Calculated properties

Formula	Symmetry	Case	Functional	Remark	Result
tetragonal GaIn<sub>2</sub>BP<sub>4</sub>	I-42m	on the lattice of In2GaBAs4	PBEsol	-	bulk modulus 47 GPa
hexagonal CuPdCa<sub>2</sub>P<sub>2</sub>	P-6m2	+1% biaxial strain in the (0001) plane	r²SCAN	-	volume 19.5 Å³ per atom
CrB-type yttrium monosilicide	-	+0.75% shear strain between [001] and [010]	PBEsol	-	density of states within about 0.2 eV of the Fermi level 0.531 states/eV per atom; mean Fermi velocity 4.296 10⁵ m/s; energy relative to the unstrained cell 0.197 meV/atom; shear stress 0.386 GPa
orthorhombic InNi<sub>2</sub>	Cmcm	+1.5% uniaxial strain along [100]	r2SCAN-L	-	density of states within about 0.2 eV of the Fermi level 0.715 states/eV per atom
In4Al2NAs5	P3m1	-3% biaxial strain in the (0001) plane	r²SCAN	-	lattice constant a 3.965 Å; lattice constant c 20.41 Å; density 5.390 g/cm³; mean distance to the nearest neighbour 2.382 Å; shortest distance from In to its first shell of neighbours 2.358 Å; longest distance from In to its first shell of neighbours 2.630 Å
rhombohedral HgPb<sub>3</sub>S<sub>3</sub>Se	R3m	-	PBEsol	-	volume 24.8 Å³ per atom
tetragonal NiSr<sub>2</sub>O<sub>3</sub>Br	P4/nmm	on the lattice of Sr2NiO3Cl	r²SCAN	-	mean distance to the nearest neighbour 2.222 Å; mean distance from the Br site to its 18 nearest neighbours 3.477 Å
Hf2Zr2S7Se	P3m1	+2% uniaxial strain along [0001]	HSE06+D3	-	mean electron mass 0.64 electron masses
Au3Ag6In2	C2/m	-	HSE12s+SOC	-	calculated band gap 0.00 eV
orthorhombic Al<sub>3</sub>Fe<sub>3</sub>Mn<sub>2</sub>	Pmmm	-	MACE-MPA-0 (machine-learned potential)	doubtful: it relaxed to a cell whose proportions differ from the given one's by over 8%	bulk modulus 118 GPa
Hf6CoTe2	P-62m	on the lattice of Hf6CoSe2	HSE06	-	density of states within about 0.2 eV of the Fermi level 0.384 states/eV per atom
rhombohedral Bi<sub>2</sub>In<sub>3</sub>Au<sub>9</sub>Sb	R3	-	PBEsol	-	volume 22.2 Å³ per atom